Calculated properties

With PBEsol on HSE06 geometries, we obtain for the (W_Hf + Oᵢ) complex in monoclinic HfO₂ (charge +1, spin 1/2, about C1 symmetry) (remark: this charge is never the stable one) a net spin on all the Hf atoms of -0.02 electrons, a net spin on all the O atoms of 1.02 electrons and a net spin on all the W atoms of 0.00 electrons.